First-principles data

stishovite (silicon(IV) oxide), neutral F in an interstitial position, Si-rich limit, 24-atom supercell / DFT (PBEsol) / ΔE_f: 5.33 eV
lithium niobite (LiNbO2), neutral Nb vacancy, 32-atom cell, μ_i = μ_i(pure element) / SevenNet-l3i5 (machine-learned potential) / ΔE_f: 3.49 eV
ScBiO2S in P-6m2, no. 187, neutral Sc vacancy, 30-atom cell, μ_i = μ_i(pure element) / DFT (PBEsol) / ΔE_f: 9.74 eV
hcp Ir in P63/mmc, neutral B interstitial, 36-atom cell, from the pure elements / RPBE (remark: doubtful: it includes the strain energy of another functional's geometry) / ΔE_f: 1.98 eV
InPS4 in I-4, neutral H interstitial, 30-atom cell, from the pure elements / DFT (PBEsol) / ΔE_f: 1.36 eV
CuAu-type InGaP2, neutral Ga vacancy, 32-atom cell, μ_i = μ_i(pure element) / DFT (PBE) / ΔE_f: 4.32 eV
wurtzite gallium monoarsenide, neutral Ga-on-As antisite, As-rich limit, 36-atom supercell / PET-OMat-S+D3(BJ) (machine-learned potential) / ΔE_f: 2.47 eV
GeSi3 in P21/m, no. 11, neutral Ge vacancy (next to 3 Ge and 1 Si), Ge-rich limit, 32-atom supercell / MACE-MPA-0 (machine-learned potential) / ΔE_f: 2.18 eV
wurtzite gallium monophosphide, neutral Ga vacancy, (0001) biaxial strain ε = -1.5%, 36-atom cell, P-rich limit / r²SCAN+D3(BJ) (remark: doubtful: it includes the strain energy of another functional's geometry) / ΔE_f: 3.84 eV
Sb2SSeI2 in Pmn21, neutral S interstitial, 24-atom cell, from the pure elements / r²SCAN+D4 (remark: doubtful: it includes the strain energy of another functional's geometry) / ΔE_f: 1.43 eV
InGa2AlP4 in P-4m2, no. 115, neutral In-on-Ga antisite, 32-atom cell, μ_i = μ_i(pure element) / DFT (PBEsol) / ΔE_f: 0.47 eV
HfZrN2 in P-6m2, neutral Hf vacancy, under -1.2% of biaxial strain in the (0001) plane, 36-atom cell, from the pure elements / DFT (PBEsol) / ΔE_f: 4.31 eV
In4TeSeS2, neutral Te-on-S antisite (site 1 of 2) in a sheet, 32-atom cell, μ_i = μ_i(pure element) / DFT (PBE) / ΔE_f: 0.34 eV
wurtzite indium monophosphide in P63mc, no. 186, neutral In vacancy, In-rich limit, 36-atom supercell / DFT (PBE) (remark: doubtful) / ΔE_f: 4.11 eV
Sc4InN5 in R-3m, neutral F interstitial, 30-atom cell, from the pure elements / r2SCAN meta-GGA / ΔE_f: 0.88 eV
SnSi4C3Ge2 in Cm, no. 8, neutral Ge interstitial, 30-atom cell, μ_i = μ_i(pure element) / DFT (PBE) / ΔE_f: 1.84 eV